DFT results

LAK on r2SCAN geometries gives an O atom (bonded to 3 In and 1 Ga; 2.88 Å from the defect) at an O vacancy (charge +2; the missing O was bonded to 1 In, 1 Ga and 1 Zn; nearest metals In at 1.9 Å, Zn at 2.0 Å, Ga at 2.5 Å, Ga at 3.1 Å and Ga at 3.3 Å) in amorphous phase of InGaZnO4 (270 K/ps quench) (remark: such values missed their lab check; a learned potential made the glass) a ¹⁷O QCC (C_Q) of 2.11 MHz.